DFT results

With transition-state theory on r²SCAN+rVV10, we obtain for the reaction [S]* + MoCp2H2 → H* + [S]MoH(C5H5)2* (MoCp2H2 = bis(cyclopentadienyl)dihydridomolybdenum) at a full inhibitor layer of butanethiol (bound by BuSH → C4H9* + S* + ½ H2; 2.7 per nm²) on bare tungsten(110) (A = 1.48 nm², P = 10 Pa) (remark: not checked against measurements; a spectator ligand has slipped on or left its metal; with estimated vibrations) a log10 of net reaction events per site per second at 150 °C, disregarding competing reactions of -26.4, a log10 of net reaction events per site per second at 250 °C, disregarding competing reactions of -21.5 and a log10 of net reaction events per site per second at 350 °C, disregarding competing reactions of -18.2.

With transition-state theory on ωB97M-V//r²SCAN+rVV10, we obtain for the reaction [C2F3O2]* + Ru(tmm)(CO)3 → [C2F3O2]Ru(tmm)(CO)2* + CO (Ru(tmm)(CO)3 = tricarbonyl(trimethylenemethane)ruthenium) at a full inhibitor layer of CF3COOH (bound by CF3COOH + OH* → C2O2F3* + H2O; 3.4 per nm²) on amorphous SiO2 with 4.1 OH per nm² (1.45 nm² cell, gas at 10 Pa) (remark: not checked against measurements; an unconfirmed saddle; one patch of a glass that a learned potential made; the slab has a lower form; with estimated vibrations) a log10 of net reaction events per site per second at 150 °C, disregarding competing reactions of -16.0, a log10 of net reaction events per site per second at 250 °C, disregarding competing reactions of -13.2 and a log10 of net reaction events per site per second at 350 °C, disregarding competing reactions of -11.4.